Calculated properties

ErYAg6 in R-3m by DFT (PBE) => net magnetization 0.3 μ_B/atom
Fe2CoZn in P4/mmm by PET-OMat-S (machine-learned potential) => incompressibility 141 GPa